| Compound | Space group | System | Functional | Largest host-atom relaxation distance [Å] |
|---|---|---|---|---|
| Mg₂YPd₃ intermetallic | P4/mmm, no. 123 | neutral oxygen interstitial, 24-atom host supercell | r²SCAN | 0.376 |
| NaBaGaF₆ (sodium barium gallium fluoride) | P312, no. 149 | neutral oxygen interstitial, 27-atom host supercell | HSE06 | 1.147 |
| Ge₅Si₂C | Cm, no. 8 | neutral lithium interstitial, 32-atom host supercell | r²SCAN | 0.208 |
| Sc₃TaPt₁₂ intermetallic | P4/mmm, no. 123 | neutral oxygen interstitial, 32-atom host supercell | r²SCAN | 0.283 |
| GeSi13 | Cm | neutral Ge interstitial, 28-atom cell | PBEsol | 0.189 |
| La₉In₃N₂ (lanthanum indium nitride) | P3̄m1, no. 164 | neutral lanthanum self-interstitial, 28-atom host supercell | r²SCAN | 0.814 |
| Zn6S5Se | C222 | neutral Se interstitial, 24-atom cell | HSE06 | 1.119 |
| Cs3KAu2P2 | Pm | neutral F interstitial, 32-atom cell | r²SCAN | 0.969 |